{"compound": "triclinic Mg2V2O7", "system": "biaxial ε_∥ = -2%, (010) plane", "method": "r2SCAN", "total energy per atom referenced to zero strain [meV per atom]": 5.499, "mean biaxial stress (tension positive) [GPa]": -3.677}
{"compound": "RbCdClBr2", "space_group": "P21/m, monoclinic", "system": "biaxial ε_∥ = +1.5%, (001) plane", "method": "r2SCAN", "total energy per atom referenced to zero strain [meV per atom]": 0.984, "mean biaxial stress (tension positive) [GPa]": 0.314}
{"compound": "K3Ta2BiO9", "space_group": "P-3m1, trigonal", "system": "biaxial ε_∥ = +0.75%, (0001) plane", "method": "r2SCAN", "total energy per atom referenced to zero strain [meV per atom]": 1.513, "mean biaxial stress (tension positive) [GPa]": 2.425}
{"compound": "Mn2CoGe", "space_group": "F-43m", "system": "+0.75% uniaxial strain along [001]", "method": "CHGNet 0.3.0 (machine-learned potential)", "total energy per atom referenced to zero strain [meV per atom]": 0.016, "uniaxial stress (tension positive) [GPa]": 0.060}
{"compound": "anatase (TiO2)", "system": "(100) plane strained biaxially by +2%, remaining dimensions unchanged", "method": "r2SCAN", "total energy per atom referenced to zero strain [meV per atom]": 11.14, "mean biaxial stress (tension positive) [GPa]": 7.882}
{"compound": "Hg3SeTe2", "space_group": "I-4m2", "system": "-0.75% uniaxial strain along [100]", "method": "HISS+SOC", "total energy per atom referenced to zero strain [meV per atom]": 0.315, "uniaxial stress (tension positive) [GPa]": -0.405}
{"compound": "Ba4ZnCd", "space_group": "Cmmm, orthorhombic", "system": "(001) plane strained biaxially by -4.5%, remaining dimensions unchanged", "method": "PET-OMat-S (machine-learned potential)", "total energy per atom referenced to zero strain [meV per atom]": 20.70, "mean biaxial stress (tension positive) [GPa]": -1.778}
{"compound": "Ge5Si3", "space_group": "R3m, rhombohedral", "system": "ε_[11-20] = -1.2%, uniaxial", "method": "PBEsol", "total energy per atom referenced to zero strain [meV per atom]": 1.395, "uniaxial stress (tension positive) [GPa]": -1.734}
{"compound": "MgZn4S3Se2", "space_group": "R3m", "system": "+3.6% uniaxial strain along [1-100]", "method": "PET-OMat-S (machine-learned potential)", "total energy per atom referenced to zero strain [meV per atom]": 6.634, "uniaxial stress (tension positive) [GPa]": 2.668}
{"compound": "A15 V3Ga", "system": "biaxial ε_∥ = -3%, (001) plane", "method": "PET-MAD-S 1.6 (machine-learned potential)", "total energy per atom referenced to zero strain [meV per atom]": 11.06, "mean biaxial stress (tension positive) [GPa]": -5.960}
{"compound": "CsRbH4N2", "space_group": "Pm, monoclinic", "system": "biaxial ε_∥ = -1.5%, (001) plane", "method": "r2SCAN", "total energy per atom referenced to zero strain [meV per atom]": 0.613, "mean biaxial stress (tension positive) [GPa]": -0.406}
{"compound": "Ruddlesden-Popper Sr2TiO4", "system": "+1.5% [100]/[001] shear strain", "method": "r2SCAN", "total energy per atom referenced to zero strain [meV per atom]": 0.696, "τ [GPa]": 1.092}
{"compound": "RbLiZnS2", "space_group": "C2/c, monoclinic", "system": "biaxial ε_∥ = +1.5%, (100) plane", "method": "PBEsol", "total energy per atom referenced to zero strain [meV per atom]": 1.803, "mean biaxial stress (tension positive) [GPa]": 0.873}
{"compound": "YAgSSe", "space_group": "Cmm2, orthorhombic", "system": "+2.25% axial strain along [010] at fixed cross-section", "method": "r²SCAN+D3(BJ)-ATM", "total energy per atom referenced to zero strain [meV per atom]": 4.215, "uniaxial stress (tension positive) [GPa]": 2.552}
{"compound": "NaAcSbH", "space_group": "P-6m2", "system": "+2% uniaxial strain along [0001], other dimensions held", "method": "rVV10", "total energy per atom referenced to zero strain [meV per atom]": 2.309, "uniaxial stress (tension positive) [GPa]": 1.532}
{"compound": "rutile GeO2", "system": "+4.5% [001]/[110] shear strain", "method": "vdW-DF-C09", "total energy per atom referenced to zero strain [meV per atom]": 7.979, "τ [GPa]": 5.883}
{"compound": "In2Al2NP3", "space_group": "Pmm2, orthorhombic", "system": "ε_[010] = -1.5%, uniaxial", "method": "r2SCAN", "total energy per atom referenced to zero strain [meV per atom]": 1.995, "uniaxial stress (tension positive) [GPa]": -2.152}
{"compound": "CuAuSn", "space_group": "I4/mmm, tetragonal", "system": "+4.5% axial strain along [110] at fixed cross-section", "method": "MACE-MPA-0 (machine-learned potential)", "total energy per atom referenced to zero strain [meV per atom]": 10.46, "uniaxial stress (tension positive) [GPa]": 3.629}
{"compound": "BeS", "space_group": "P42/mnm, tetragonal", "system": "ε_[001] = -0.5%, uniaxial", "method": "r2SCAN", "total energy per atom referenced to zero strain [meV per atom]": 0.220, "uniaxial stress (tension positive) [GPa]": -0.872}
{"compound": "K2Ag2ThS4", "space_group": "C2/m, monoclinic", "system": "ε_[100] = +0.8%, uniaxial", "method": "PBEsol", "total energy per atom referenced to zero strain [meV per atom]": 0.361, "uniaxial stress (tension positive) [GPa]": 0.597}
{"compound": "SrO2", "space_group": "Immm, orthorhombic", "system": "ε_[100] = -2%, uniaxial", "method": "PBEsol", "total energy per atom referenced to zero strain [meV per atom]": 1.590, "uniaxial stress (tension positive) [GPa]": -1.605}
{"compound": "Mg2GaBiO6", "space_group": "R3", "system": "-3% biaxial strain in the (10-10) plane", "method": "SevenNet-l3i5 (machine-learned potential)", "total energy per atom referenced to zero strain [meV per atom]": 16.77, "mean biaxial stress (tension positive) [GPa]": -8.026}
{"compound": "Zn4SSe2Te", "space_group": "Pmm2, orthorhombic", "system": "+2.4% [100]/[010] shear strain", "method": "PET-MAD-S 1.6 (machine-learned potential)", "total energy per atom referenced to zero strain [meV per atom]": 0.805, "τ [GPa]": 0.465}
{"compound": "Sn2Pb3Si3", "space_group": "Cmm2, orthorhombic", "system": "biaxial ε_∥ = -0.5%, (001) plane", "method": "PET-MAD-S 1.6 (machine-learned potential)", "total energy per atom referenced to zero strain [meV per atom]": 0.324, "mean biaxial stress (tension positive) [GPa]": -0.320}